Relaxed structures from a DFT study of interstitial Cu in MgZn7Se8 (F-43m)

They can include metastable forms and reference structures, such as a clean host or a free molecule. Learned potentials proposed many of the starting structures, and made any amorphous part.

A periodic cell (CuMg8Se64Zn56, charge +1), relaxed in r2SCAN:
129
Lattice="-11.4043 0 11.4043 0 11.4043 11.4043 -11.4043 11.4043 0" pbc="T T T"
Zn -2.847 2.852 0.003
Mg -5.702 5.703 0
Zn -5.7 2.852 2.856
Zn -2.848 5.704 2.854
Zn -14.25 11.4 2.857
Se -4.27 4.273 4.283
Se -7.11 7.112 4.266
Se -9.98 9.981 4.269
Se -12.825 12.828 4.281
Zn -8.544 8.544 5.617
Zn -5.692 5.694 5.706
Mg -17.108 11.399 5.707
Zn -11.405 11.408 5.702
Zn -14.252 14.253 5.71
Se -7.113 4.252 7.123
Se -9.969 7.104 7.13
Se -4.256 7.116 7.124
Se -12.833 9.979 7.13
Se -7.113 9.969 7.141
Se -9.981 12.837 7.13
Se -15.649 12.858 7.16
Se -12.861 15.65 7.161
Cu -8.696 8.679 8.443
Zn -8.551 5.599 8.554
Zn -11.481 8.547 8.567
Zn -17.112 8.555 8.556
Zn -5.601 8.557 8.557
Zn -14.268 11.408 8.56
Zn -8.54 11.494 8.568
Zn -17.095 14.238 8.565
Zn -11.408 14.275 8.562
Zn -14.239 17.102 8.563
Se -7.184 7.185 9.929
Se -12.883 12.883 9.938
Se -15.658 15.659 9.944
Se -9.984 4.253 9.993
Se -12.836 7.114 9.996
Se -15.68 9.975 9.979
Se -9.972 9.981 10.009
Se -4.256 9.988 9.995
Se -18.53 12.823 9.98
Se -7.111 12.845 10
Se -9.976 15.686 9.98
Se -12.825 18.534 9.979
Zn -11.399 5.694 11.417
Zn -14.268 8.559 11.411
Zn -17.106 11.403 11.405
Zn -5.693 11.406 11.419
Zn -19.946 14.239 11.414
Zn -14.272 14.273 11.412
Zn -8.561 14.276 11.414
Mg -17.102 17.101 11.41
Zn -11.404 17.111 11.405
Zn -14.24 19.95 11.413
Zn -8.555 8.559 11.515
Mg -11.479 11.477 11.461
Se -12.824 4.273 12.836
Se -18.532 9.975 12.829
Se -15.685 12.833 12.829
Se -4.27 12.828 12.838
Se -12.834 15.684 12.83
Se -9.975 18.533 12.828
Se -9.987 7.116 12.858
Se -15.646 7.155 12.864
Se -12.871 9.94 12.872
Se -7.114 9.988 12.859
Se -21.351 12.859 12.861
Se -9.941 12.869 12.871
Se -7.155 15.647 12.867
Se -18.569 15.659 12.855
Se -15.659 18.568 12.853
Se -12.86 21.352 12.862
Zn -17.1 8.559 14.241
Zn -19.95 11.41 14.24
Zn -17.104 14.272 14.244
Zn -14.271 17.105 14.242
Zn -8.556 17.105 14.243
Zn -11.407 19.954 14.241
Zn -11.412 8.564 14.277
Zn -14.262 11.413 14.258
Zn -8.561 11.413 14.276
Zn -22.801 14.254 14.259
Zn -11.412 14.262 14.257
Zn -19.947 17.101 14.275
Zn -17.097 19.949 14.276
Se -15.646 9.939 15.647
Se -18.575 12.88 15.634
Se -9.937 15.644 15.646
Se -12.88 18.575 15.631
Se -12.863 7.158 15.653
Se -9.978 9.978 15.688
Se -12.833 12.832 15.682
Se -7.156 12.862 15.652
Se -21.351 15.649 15.653
Se -15.684 15.684 15.68
Se -18.531 18.533 15.69
Se -15.646 21.351 15.653
Mg -17.062 11.468 17.044
Mg -11.475 17.054 17.039
Zn -14.242 8.561 17.105
Zn -11.407 11.407 17.109
Zn -8.558 14.24 17.105
Zn -19.952 14.273 17.107
Zn -14.261 14.259 17.104
Mg -22.805 17.109 17.111
Zn -17.107 17.11 17.111
Zn -19.958 19.96 17.116
Zn -14.267 19.954 17.107
Se -12.828 9.977 18.536
Se -9.977 12.825 18.535
Se -18.533 15.684 18.538
Se -15.68 18.533 18.537
Se -15.647 12.866 18.574
Se -12.869 15.642 18.575
Se -21.349 18.566 18.567
Se -18.565 21.348 18.569
Zn -14.241 11.411 19.954
Zn -11.408 14.241 19.953
Zn -17.101 14.274 19.956
Zn -19.957 17.117 19.96
Zn -14.266 17.106 19.957
Zn -22.802 19.959 19.958
Zn -19.956 22.803 19.959
Se -21.347 21.348 21.349
Se -12.86 12.861 21.355
Se -15.643 15.648 21.357
Se -18.563 18.565 21.352
Zn -19.956 19.959 22.802
Mg -22.804 22.804 22.805

A periodic cell (CuMg8Se64Zn56, charge +1), relaxed in r2SCAN:
129
Lattice="-11.4043 0 11.4043 0 11.4043 11.4043 -11.4043 11.4043 0" pbc="T T T"
Zn -2.843 2.845 0.009
Mg -5.695 5.693 0.011
Zn -8.539 8.541 0.014
Mg -11.392 11.394 0.011
Zn -2.851 0.008 2.853
Zn -5.701 2.856 2.856
Zn -0.007 2.852 2.851
Zn -8.541 5.694 2.861
Zn -2.855 5.704 2.855
Zn -11.388 8.541 2.86
Zn -5.693 8.543 2.86
Zn -8.541 11.39 2.859
Se -4.274 4.274 4.278
Se -7.123 7.123 4.281
Se -9.974 9.973 4.28
Se -12.828 12.828 4.277
Mg -5.704 0.005 5.704
Zn -8.547 2.848 5.707
Zn -2.853 2.853 5.701
Mg -11.39 5.693 5.705
Zn -5.699 5.701 5.701
Mg -0.006 5.703 5.704
Zn -8.548 8.549 5.702
Zn -2.846 8.549 5.707
Zn -14.248 8.551 5.711
Zn -11.403 11.403 5.702
Mg -5.694 11.389 5.705
Zn -8.55 14.249 5.711
Se -7.125 4.272 7.128
Se -4.272 7.124 7.128
Se -12.833 9.975 7.129
Se -9.977 12.831 7.128
Se -9.947 7.162 7.159
Se -7.163 9.946 7.16
Se -15.644 12.859 7.157
Se -12.86 15.643 7.159
Zn -5.698 2.848 8.539
Zn -8.554 5.703 8.534
Zn -2.847 5.7 8.54
Zn -5.701 8.556 8.534
Zn -11.386 2.829 8.571
Zn -14.246 5.689 8.578
Zn -17.097 8.542 8.578
Zn -11.404 8.553 8.551
Zn -19.95 11.395 8.572
Zn -14.255 11.406 8.555
Zn -8.552 11.406 8.552
Zn -2.827 11.389 8.569
Zn -5.686 14.246 8.577
Zn -11.405 14.256 8.556
Zn -8.543 17.1 8.576
Zn -11.391 19.951 8.569
Se -7.175 7.175 9.925
Se -9.947 9.946 9.942
Se -12.863 12.862 9.95
Se -15.63 15.629 9.931
Se -9.972 4.281 9.981
Se -12.826 7.127 9.983
Se -15.67 9.972 9.985
Se -4.282 9.973 9.979
Se -18.513 12.823 9.987
Se -7.127 12.825 9.983
Se -9.973 15.669 9.985
Se -12.821 18.512 9.986
Mg -5.702 5.702 11.317
Zn -2.792 8.604 11.348
Zn -8.591 2.804 11.358
Zn -11.417 5.697 11.408
Zn -14.254 8.548 11.414
Zn -8.56 8.56 11.395
Zn -17.097 11.385 11.417
Mg -11.404 11.402 11.405
Zn -5.697 11.417 11.409
Zn -14.248 14.249 11.406
Zn -8.548 14.254 11.414
Zn -11.385 17.097 11.418
Se -12.832 4.273 12.838
Se -9.99 7.138 12.824
Se -18.523 9.967 12.843
Se -7.139 9.987 12.825
Se -15.663 12.814 12.836
Se -4.274 12.829 12.837
Se -12.818 15.662 12.838
Se -9.968 18.521 12.843
Se -15.645 7.156 12.867
Se -12.86 9.944 12.867
Se -21.337 12.86 12.875
Se -9.946 12.858 12.865
Se -7.158 15.643 12.868
Se -18.547 15.658 12.872
Se -15.651 18.554 12.859
Se -12.858 21.339 12.878
Zn -8.628 5.71 14.258
Zn -11.42 8.555 14.265
Zn -5.709 8.625 14.256
Zn -14.249 11.385 14.27
Zn -8.553 11.421 14.264
Zn -17.086 14.183 14.273
Zn -11.383 14.249 14.269
Cu -17.039 17.082 14.324
Zn -14.187 17.085 14.274
Se -12.864 7.157 15.652
Se -15.641 9.938 15.655
Se -9.977 9.976 15.682
Se -12.808 12.808 15.688
Se -18.56 12.852 15.663
Se -7.157 12.863 15.651
Se -21.353 15.638 15.66
Se -15.64 15.634 15.737
Se -9.938 15.64 15.655
Se -18.543 18.54 15.706
Se -12.855 18.557 15.662
Se -15.64 21.35 15.66
Zn -11.388 11.389 17.134
Zn -8.614 8.62 17.189
Zn -14.145 14.146 17.219
Zn -17.097 17.094 17.199
Se -12.82 9.96 18.545
Se -9.961 12.82 18.545
Se -15.647 12.836 18.586
Se -12.838 15.646 18.588
Se -18.531 15.658 18.555
Se -21.347 18.546 18.58
Se -15.661 18.528 18.554
Se -18.545 21.347 18.585
Se -12.854 12.853 21.365
Se -15.639 15.639 21.361
Se -18.555 18.554 21.362
Se -21.337 21.337 21.365

A periodic cell (CuMg4Se32Zn28, charge +1), relaxed in HSE06:
65
Lattice="0 11.4043 0 -11.4043 0 0 0 0 11.4043" pbc="T T T"
Mg -0.044 0.034 0.026
Mg -5.657 5.649 0.029
Zn -0.023 5.678 0.001
Zn -5.705 11.398 0
Zn -8.567 8.534 0.077
Se -9.95 1.448 1.448
Se -4.283 1.416 1.418
Se -7.167 4.238 1.443
Se -1.438 4.259 1.419
Se -10.001 7.103 1.428
Se -1.46 9.935 1.443
Se -7.129 9.975 1.423
Se -4.25 7.154 1.451
Zn -5.71 2.842 2.838
Zn -0.013 2.835 2.843
Zn -8.561 5.684 2.841
Zn -2.864 5.684 2.843
Zn -5.711 8.54 2.843
Zn -0.017 8.541 2.842
Zn -8.565 11.393 2.842
Zn -2.855 11.394 2.837
Se -7.172 1.452 4.228
Se -9.949 4.229 4.23
Se -1.47 7.152 4.232
Se -4.244 9.93 4.225
Se -1.436 1.416 4.264
Se -4.284 4.262 4.266
Se -7.128 7.108 4.258
Se -9.998 9.976 4.258
Mg -5.647 0.049 5.629
Mg -0.048 5.648 5.64
Zn -8.561 8.544 5.613
Zn -8.564 2.835 5.69
Zn -2.855 2.843 5.692
Zn -5.706 5.68 5.685
Zn -2.863 8.538 5.69
Zn -0.019 11.399 5.686
Se -9.997 1.421 7.108
Se -7.128 4.256 7.107
Se -9.98 7.126 7.131
Se -4.278 7.106 7.108
Se -7.128 9.976 7.11
Se -1.444 9.976 7.108
Se -4.248 1.454 7.153
Se -1.462 4.238 7.15
Zn -8.56 0.067 8.541
Zn -5.711 2.838 8.545
Zn -0.016 2.837 8.543
Zn -8.57 5.602 8.546
Zn -2.861 5.684 8.542
Zn -5.633 8.541 8.543
Zn -0.099 8.537 8.547
Cu -8.527 8.556 8.511
Zn -2.864 11.393 8.544
Se -1.468 1.446 9.931
Se -4.249 4.229 9.93
Se -7.127 1.421 9.978
Se -10.002 4.252 9.982
Se -7.151 7.123 9.96
Se -1.448 7.105 9.981
Se -9.974 9.948 9.953
Se -4.278 9.975 9.977
Zn -8.56 2.84 11.401
Zn -2.861 2.834 11.398
Zn -2.86 8.543 11.402

A periodic cell (CuMg4Se32Zn28, net moment 1 μB), relaxed in HSE06 with forces of up to 0.15 eV/Å left:
65
Lattice="0 11.4043 0 -11.4043 0 0 0 0 11.4043" pbc="T T T"
Se -1.512 4.367 1.341
Se -7.096 9.952 1.338
Se -9.975 1.501 1.421
Se -4.302 1.461 1.39
Se -7.165 4.292 1.426
Se -10.01 7.148 1.392
Se -4.284 7.2 1.415
Se -1.483 9.975 1.432
Zn -8.5 11.341 2.712
Zn -2.894 0.025 2.818
Zn -5.714 2.89 2.818
Cu -0.21 3.062 2.796
Zn -8.571 5.734 2.818
Zn -2.893 5.738 2.802
Zn -5.714 8.563 2.84
Zn -0.04 8.552 2.819
Zn -10.178 1.568 4.024
Se -7.184 1.484 4.203
Se -1.51 1.484 4.237
Se -9.971 4.293 4.212
Se -4.306 4.32 4.245
Se -1.493 7.173 4.22
Se -9.99 9.974 4.227
Se -4.285 9.984 4.225
Se -7.151 7.156 4.252
Mg -5.733 0.03 5.677
Zn -0.078 0.019 5.718
Zn -8.54 2.945 5.745
Zn -2.904 2.896 5.694
Zn -5.714 5.747 5.667
Mg -0.036 5.723 5.671
Zn -8.576 8.562 5.685
Zn -2.884 8.577 5.661
Se -4.287 1.482 7.134
Se -7.125 4.343 7.131
Se -1.48 4.276 7.137
Se -9.989 7.181 7.127
Se -4.299 7.172 7.099
Se -7.196 9.991 7.128
Se -1.47 9.996 7.112
Se -9.998 1.474 7.157
Zn -2.884 0.04 8.532
Zn -5.726 2.875 8.539
Zn -8.601 5.739 8.537
Zn -2.879 5.737 8.522
Zn -5.737 8.591 8.514
Zn -0.024 8.582 8.529
Zn -8.579 0.023 8.561
Zn -0.041 2.893 8.567
Se -1.493 1.484 9.937
Se -4.283 4.287 9.907
Se -7.182 7.188 9.909
Se -1.46 7.177 9.932
Se -9.991 9.98 9.936
Se -4.299 10.006 9.937
Se -7.154 1.466 9.957
Se -10.006 4.317 9.969
Zn -5.704 0.047 11.352
Mg -0.038 0.036 11.394
Zn -8.567 2.902 11.387
Zn -2.89 2.902 11.374
Mg -5.722 5.743 11.364
Zn -0.052 5.744 11.372
Zn -8.601 8.553 11.358
Zn -2.878 8.586 11.374

A periodic cell (CuMg4Se32Zn28, charge -1), relaxed in HSE06 with forces of up to 0.11 eV/Å left:
65
Lattice="0 11.4043 0 -11.4043 0 0 0 0 11.4043" pbc="T T T"
Mg -0.037 0.033 0.001
Se -1.532 4.394 1.311
Se -9.989 1.512 1.397
Se -4.31 1.459 1.367
Se -7.163 4.281 1.429
Se -10.002 7.131 1.369
Se -4.293 7.216 1.402
Se -7.128 9.987 1.363
Se -1.484 9.969 1.455
Cu -0.233 3.034 2.729
Zn -2.922 0.039 2.826
Zn -5.693 2.883 2.822
Zn -8.577 5.729 2.823
Zn -2.909 5.745 2.794
Zn -0.033 8.499 2.817
Zn -5.736 8.576 2.828
Zn -8.563 11.369 2.805
Zn -10.181 1.604 4.075
Se -7.114 1.485 4.216
Se -1.59 1.522 4.191
Se -9.99 4.318 4.194
Se -4.313 4.339 4.245
Se -7.127 7.136 4.244
Se -1.511 7.157 4.227
Se -9.96 9.832 4.212
Se -4.291 9.964 4.223
Zn -11.345 0.096 5.626
Mg -5.719 0.017 5.692
Zn -8.581 2.883 5.726
Zn -2.927 2.883 5.67
Zn -5.709 5.746 5.675
Mg -0.037 5.712 5.677
Zn -8.569 8.5 5.686
Zn -2.86 8.603 5.668
Se -4.292 1.484 7.149
Se -7.136 4.333 7.111
Se -1.483 4.254 7.141
Se -4.289 7.184 7.099
Se -7.211 9.981 7.13
Se -1.416 10.058 7.056
Se -9.994 7.161 7.153
Se -9.965 1.491 7.286
Zn -2.859 0.039 8.509
Zn -5.741 2.881 8.531
Zn -8.589 5.726 8.542
Zn -2.872 5.737 8.508
Zn -5.735 8.599 8.51
Zn -0.033 8.613 8.501
Zn -8.567 0.021 8.613
Zn -0.034 2.895 8.613
Se -4.294 4.303 9.894
Se -7.175 7.193 9.91
Se -1.466 7.198 9.912
Se -4.288 10.01 9.926
Se -7.128 1.466 9.976
Se -1.507 1.479 9.953
Se -10 4.335 9.985
Se -9.995 9.963 9.951
Zn -5.706 0.034 11.361
Zn -8.575 2.883 11.389
Zn -2.908 2.91 11.363
Mg -5.732 5.74 11.37
Zn -0.056 5.762 11.35
Zn -8.589 8.562 11.374
Zn -2.87 8.602 11.374

A periodic cell (CuMg4Se32Zn28, net moment 1 μB), relaxed in HSE06:
65
Lattice="0 11.4043 0 -11.4043 0 0 0 0 11.4043" pbc="T T T"
Mg -0.046 0.036 0.03
Mg -5.655 5.645 0.035
Zn -5.703 11.401 -0.001
Zn -8.568 8.533 0.071
Se -4.283 1.416 1.42
Se -7.17 4.235 1.446
Se -1.441 4.258 1.42
Se -10.002 7.102 1.427
Se -1.462 9.932 1.445
Se -7.129 9.975 1.422
Se -9.946 1.452 1.452
Se -4.247 7.158 1.454
Zn -5.708 2.844 2.835
Zn -0.017 2.833 2.844
Zn -8.559 5.688 2.838
Zn -2.866 5.682 2.845
Zn -5.717 8.537 2.845
Zn -0.012 8.543 2.839
Zn -8.568 11.387 2.844
Zn -2.853 11.395 2.833
Se -7.178 1.455 4.224
Se -9.947 4.225 4.226
Se -1.473 7.155 4.228
Se -4.242 9.925 4.222
Se -1.44 1.416 4.264
Se -4.283 4.26 4.264
Se -7.13 7.105 4.261
Se -9.999 9.974 4.26
Mg -5.643 0.053 5.625
Mg -0.05 5.646 5.639
Zn -8.556 8.549 5.622
Zn -8.568 2.833 5.695
Zn -2.853 2.846 5.689
Zn -5.705 5.68 5.683
Zn -2.866 8.535 5.695
Zn -0.019 11.399 5.683
Se -10 1.418 7.109
Se -7.131 4.257 7.109
Se -9.979 7.128 7.136
Se -4.282 7.104 7.109
Se -7.125 9.979 7.107
Se -1.444 9.974 7.108
Se -4.243 1.458 7.159
Se -1.464 4.235 7.153
Zn -8.554 0.06 8.535
Zn -5.717 2.835 8.546
Zn -0.012 2.839 8.539
Zn -2.859 5.688 8.538
Zn -5.641 8.546 8.538
Cu -8.522 8.56 8.509
Zn -2.867 11.387 8.546
Zn -8.569 5.611 8.55
Zn -0.092 8.537 8.55
Se -1.471 1.448 9.927
Se -4.246 4.225 9.926
Se -7.129 1.42 9.98
Se -10.001 4.252 9.981
Se -7.152 7.124 9.962
Se -1.448 7.103 9.982
Se -9.972 9.946 9.953
Se -4.281 9.975 9.98
Zn -8.557 2.842 11.396
Zn -2.863 2.831 11.399
Zn -0.021 5.678 11.403
Zn -2.857 8.546 11.397

A periodic cell (CuMg4Se32Zn28, charge +1), relaxed in DD-RSH-CAM:
65
Lattice="0 11.4043 0 -11.4043 0 0 0 0 11.4043" pbc="T T T"
Mg -0.041 0.033 0.023
Zn -8.56 2.84 -0.001
Mg -5.659 5.652 0.026
Zn -0.024 5.677 0.003
Zn -2.86 8.543 0
Zn -5.703 11.4 0.002
Zn -8.567 8.534 0.082
Se -9.957 1.442 1.442
Se -4.282 1.417 1.42
Se -7.159 4.245 1.436
Se -1.441 4.257 1.421
Se -10.003 7.101 1.431
Se -4.257 7.147 1.445
Se -1.453 9.942 1.436
Se -7.128 9.976 1.425
Zn -5.711 2.842 2.838
Zn -0.012 2.835 2.842
Zn -8.561 5.681 2.84
Zn -2.863 5.685 2.843
Zn -5.708 8.54 2.842
Zn -0.019 8.541 2.842
Zn -8.564 11.395 2.842
Zn -2.854 11.393 2.836
Se -7.166 1.445 4.234
Se -9.956 4.234 4.236
Se -1.464 7.144 4.238
Se -4.251 9.936 4.232
Se -1.438 1.417 4.263
Se -4.282 4.26 4.264
Se -7.126 7.105 4.255
Se -10 9.979 4.255
Mg -5.65 0.046 5.632
Mg -0.044 5.651 5.641
Zn -8.561 8.544 5.606
Zn -8.564 2.836 5.688
Zn -2.855 2.844 5.693
Zn -5.705 5.679 5.683
Zn -2.863 8.539 5.688
Zn -0.021 11.4 5.685
Se -10 1.424 7.106
Se -4.255 1.447 7.147
Se -1.455 4.245 7.143
Se -7.127 4.253 7.106
Se -9.984 7.122 7.125
Se -4.275 7.103 7.106
Se -7.125 9.979 7.106
Se -1.447 9.977 7.107
Zn -8.559 0.074 8.54
Zn -5.709 2.838 8.545
Zn -0.019 2.837 8.543
Zn -8.571 5.597 8.546
Zn -2.861 5.682 8.542
Zn -5.626 8.541 8.543
Zn -0.104 8.537 8.547
Cu -8.53 8.555 8.513
Zn -2.864 11.395 8.543
Se -1.462 1.439 9.938
Se -4.255 4.234 9.937
Se -7.125 1.424 9.98
Se -10.004 4.249 9.984
Se -7.146 7.118 9.964
Se -1.451 7.103 9.983
Se -9.979 9.954 9.959
Se -4.275 9.978 9.98
Zn -2.861 2.834 11.397

A periodic cell (CuMg4Se32Zn28, net moment 1 μB), relaxed in DD-RSH-CAM with forces of up to 0.12 eV/Å left:
65
Lattice="0 11.4043 0 -11.4043 0 0 0 0 11.4043" pbc="T T T"
Se -1.547 4.401 1.301
Se -7.097 9.951 1.336
Se -9.974 1.483 1.426
Se -4.302 1.457 1.391
Se -7.16 4.292 1.425
Se -10.006 7.145 1.393
Se -4.291 7.203 1.411
Se -1.48 9.976 1.433
Cu -0.247 3.098 2.738
Zn -8.487 11.328 2.717
Zn -2.888 0.026 2.822
Zn -5.709 2.887 2.822
Zn -8.574 5.728 2.822
Zn -2.902 5.746 2.803
Zn -5.716 8.564 2.84
Zn -0.036 8.55 2.821
Zn -10.189 1.61 4.012
Se -7.179 1.478 4.211
Se -1.486 1.469 4.243
Se -9.973 4.283 4.227
Se -7.152 7.156 4.25
Se -1.491 7.17 4.226
Se -9.993 9.98 4.231
Se -4.285 9.982 4.227
Se -4.302 4.317 4.251
Mg -5.73 0.03 5.677
Zn -2.891 2.891 5.688
Zn -5.713 5.748 5.665
Mg -0.034 5.722 5.672
Zn -8.577 8.561 5.684
Zn -2.885 8.576 5.665
Zn -0.073 11.403 5.735
Zn -8.524 2.945 5.763
Se -4.289 1.481 7.129
Se -7.117 4.343 7.133
Se -1.475 4.278 7.136
Se -9.992 7.178 7.128
Se -4.303 7.169 7.098
Se -7.193 9.993 7.125
Se -1.47 9.991 7.116
Se -9.998 1.468 7.157
Zn -2.883 0.04 8.529
Zn -5.727 2.871 8.541
Zn -8.599 5.737 8.538
Zn -2.88 5.738 8.521
Zn -5.735 8.591 8.516
Zn -0.023 8.582 8.531
Zn -8.577 0.022 8.565
Zn -0.038 2.891 8.571
Se -1.491 1.476 9.942
Se -4.293 4.292 9.905
Se -7.181 7.184 9.911
Se -1.462 7.18 9.93
Se -9.994 9.982 9.942
Se -4.299 10.01 9.935
Se -7.152 1.462 9.966
Se -10.005 4.318 9.971
Zn -5.701 0.044 11.354
Mg -0.038 0.034 11.397
Zn -8.569 2.898 11.394
Zn -2.903 2.898 11.363
Mg -5.725 5.744 11.365
Zn -0.049 5.755 11.36
Zn -8.599 8.553 11.359
Zn -2.879 8.59 11.372

A periodic cell (CuMg4Se32Zn28, charge -1), relaxed in DD-RSH-CAM:
65
Lattice="0 11.4043 0 -11.4043 0 0 0 0 11.4043" pbc="T T T"
Se -1.56 4.423 1.282
Se -9.986 1.494 1.392
Se -4.309 1.457 1.366
Se -7.16 4.283 1.428
Se -10.001 7.126 1.367
Se -4.301 7.218 1.398
Se -7.131 9.991 1.365
Se -1.481 9.97 1.453
Cu -0.263 3.063 2.693
Zn -2.923 0.036 2.829
Zn -5.688 2.881 2.825
Zn -8.578 5.729 2.827
Zn -2.917 5.754 2.797
Zn -0.034 8.495 2.816
Zn -5.738 8.578 2.826
Zn -8.557 11.358 2.814
Zn -10.189 1.637 4.047
Se -7.106 1.476 4.223
Se -1.584 1.507 4.203
Se -9.987 4.322 4.213
Se -4.309 4.34 4.25
Se -7.122 7.133 4.245
Se -1.509 7.153 4.234
Se -9.966 9.828 4.221
Se -4.293 9.959 4.228
Zn -11.329 0.094 5.627
Mg -5.712 0.014 5.693
Zn -8.572 2.876 5.74
Zn -2.925 2.879 5.674
Zn -5.707 5.745 5.679
Mg -0.037 5.715 5.679
Zn -8.565 8.494 5.69
Zn -2.854 8.606 5.673
Se -1.402 10.066 7.042
Se -7.14 4.331 7.109
Se -1.48 4.257 7.141
Se -4.289 7.184 7.094
Se -7.207 9.982 7.13
Se -4.295 1.478 7.154
Se -9.999 7.158 7.154
Se -9.967 1.486 7.292
Zn -2.852 0.032 8.503
Zn -5.744 2.882 8.53
Zn -8.586 5.725 8.543
Zn -2.872 5.74 8.508
Zn -5.73 8.597 8.512
Zn -0.036 8.619 8.495
Zn -8.564 0.015 8.62
Zn -0.037 2.895 8.619
Se -4.302 4.307 9.891
Se -7.173 7.191 9.914
Se -1.464 7.205 9.907
Se -4.287 10.015 9.924
Se -7.124 1.463 9.98
Se -1.509 1.47 9.959
Se -10 4.338 9.987
Se -10.001 9.959 9.956
Zn -0.057 5.773 11.339
Zn -5.703 0.029 11.362
Mg -0.038 0.029 11.402
Zn -8.576 2.881 11.389
Zn -2.918 2.908 11.356
Mg -5.733 5.739 11.37
Zn -8.587 8.561 11.378
Zn -2.871 8.603 11.372

A periodic cell (CuMg4Se32Zn28, net moment 1 μB), relaxed in DD-RSH-CAM:
65
Lattice="0 11.4043 0 -11.4043 0 0 0 0 11.4043" pbc="T T T"
Mg -0.042 0.033 0.024
Mg -5.659 5.65 0.028
Zn -0.023 5.677 0.002
Zn -5.704 11.4 0.002
Zn -8.568 8.534 0.083
Se -9.956 1.442 1.444
Se -4.283 1.416 1.419
Se -7.16 4.243 1.437
Se -1.442 4.257 1.421
Se -10.004 7.099 1.43
Se -4.255 7.147 1.446
Se -1.454 9.943 1.436
Se -7.128 9.975 1.428
Zn -5.708 2.844 2.835
Zn -0.016 2.835 2.843
Zn -8.559 5.684 2.838
Zn -2.863 5.682 2.844
Zn -5.712 8.538 2.844
Zn -0.016 8.543 2.838
Zn -8.566 11.391 2.844
Zn -2.853 11.395 2.834
Se -7.167 1.446 4.233
Se -9.956 4.234 4.235
Se -1.464 7.145 4.237
Se -4.251 9.935 4.231
Se -1.439 1.417 4.263
Se -4.283 4.26 4.264
Se -7.126 7.101 4.256
Se -10.003 9.979 4.255
Mg -5.651 0.046 5.632
Mg -0.045 5.651 5.643
Zn -8.557 8.549 5.604
Zn -8.566 2.835 5.691
Zn -2.853 2.846 5.689
Zn -5.705 5.677 5.684
Zn -2.864 8.537 5.691
Zn -0.023 11.399 5.684
Se -10.003 1.424 7.104
Se -4.252 1.448 7.148
Se -1.455 4.243 7.142
Se -7.129 4.251 7.108
Se -9.985 7.12 7.125
Se -4.276 7.1 7.105
Se -7.123 9.981 7.104
Se -1.449 9.975 7.108
Zn -8.555 0.077 8.536
Zn -5.712 2.836 8.545
Zn -0.015 2.84 8.539
Zn -8.569 5.596 8.549
Zn -2.858 5.684 8.538
Zn -5.623 8.547 8.538
Zn -0.104 8.536 8.549
Cu -8.528 8.557 8.513
Zn -2.864 11.392 8.545
Se -1.463 1.44 9.937
Se -4.255 4.234 9.936
Se -7.125 1.425 9.983
Se -10.004 4.249 9.984
Se -7.143 7.117 9.966
Se -1.45 7.1 9.984
Se -9.98 9.956 9.96
Se -4.275 9.979 9.984
Zn -8.558 2.843 11.4
Zn -2.862 2.833 11.399
Zn -2.857 8.545 11.401
